wurtzite gallium(III) nitride [P6₃mc, #186], (In_Ga + V_N) complex, charge state +2, total spin 1/2, point group approx. Cs / DD-PBE0 on HSE06 geometries / net spin magnetization summed over all Ga sites: 0.36 electrons / net spin magnetization summed over all In sites: 0.24 electrons / net spin magnetization summed over all N sites: 0.40 electrons
bixbyite In2O3 [Ia-3], Ga on In's site next to N on O's site, charge +2, spin 1/2, on the In site with 6 O at a mean 2.19 Å, about C1 symmetry / DD-PBE0 on HSE06 geometries / net spin magnetization summed over all Ga sites: 0.00 electrons / net spin magnetization summed over all In sites: 0.02 electrons / net spin magnetization summed over all N sites: 0.71 electrons / net spin magnetization summed over all O sites: 0.27 electrons